DFT results

Crystal, Space group, System, Theory, Remark, Result
cubic Cl6 Cs2 Fe1 Li1, #225, -, WC, not the ground state; doubtful, reciprocal of the direction-averaged inverse hole effective mass 1.140 mₑ
SrCaSn4O10, P1, -, PBEsol, -, average volume per atom 13.5 A^3/atom
monoclinic Au1 P2 Pb4, #12, -, r2SCAN, -, average first-shell bond length around the Pb site 2.896 Å
hexagonal O2 S1 Sb1 Zr4, #187, [0001]–[1-100] shear strain: +1.5%, LDA, -, density of states within about 0.2 eV of the Fermi energy 0.507 states/eV per atom